Simulation summary

Fe3PtNi2 in P4/mmm, (110) surface, 3.6 Å film / DFT (r2SCAN) / density of states within about 0.2 eV of the Fermi energy 0.861 states/eV per atom / largest local magnetic moment (spin contribution) 3.305 μB
Ti₄CuZn, (110) film, thickness ≈ 10 Å, Ni substituted for the outermost Cu / hybrid DFT (HSE06) / net magnetization 0.29 μB per atom